DFT results

At the derived from diffusion Monte Carlo on cohesion (with LDA's fixed nodes, against r²SCAN) level, Ca<sub>2</sub>Si (Fm-3m) shows a lowering of the cohesive energy by diffusion Monte Carlo of 0.20 eV per atom.

According to derived from diffusion Monte Carlo on cohesion (with LDA's fixed nodes, against r²SCAN+rVV10), orthorhombic SiSe2 (Ibam) has a lowering of the cohesive energy by diffusion Monte Carlo of 0.13 eV per atom.

At the derived from diffusion Monte Carlo on cohesion (with LDA's fixed nodes, against r²SCAN+rVV10) level, AsBa<sub>2</sub>I (R-3m) shows a lowering of the cohesive energy by diffusion Monte Carlo of 0.20 eV per atom.

At the derived from diffusion Monte Carlo on cohesion (with LDA's fixed nodes, against r²SCAN+rVV10) level, TeO2 (Ama2) shows a lowering of the cohesive energy by diffusion Monte Carlo of 0.39 eV per atom.

According to derived from diffusion Monte Carlo on cohesion (with LDA's fixed nodes, against r²SCAN), CaC2-type BaC<sub>2</sub> has a lowering of the cohesive energy by diffusion Monte Carlo of 0.04 eV per atom.